amorphous tin zinc oxide (Sn:Zn = 1:2 in atomic ratio) with interstitial hydrogen by HISS (remark: a learned potential made the glass; not checked against measurements) => std. dev. over samples of the (+1/-1) CTL (lowest-energy site per charge state, hydride sites only at charge -1) 0.08 eV
interstitial H in amorphous In-W oxide (In:W = 14:1) by HSE06 (relaxed in HSE06) (remark: a learned potential made the glass; not checked against measurements; the RPA puts such levels lower in energy; single trapped electrons weren't searched, and may be lower in hybrids; some of its traps are shallow in r2SCAN, and may ionise in a larger cell) => standard deviation over samples of the +1/-1 occupancy level, each charge at its most stable site 0.16 eV
H interstitial in 3:1:2 (In:Sn:Zn) amorphous In-Sn-Zn oxide by HISS (remark: a learned potential made the glass; not checked against measurements; some of its traps are shallow in r2SCAN, and may ionise in a larger cell) => standard deviation over samples of the +1/-1 occupancy level, each charge at its most stable site 0.16 eV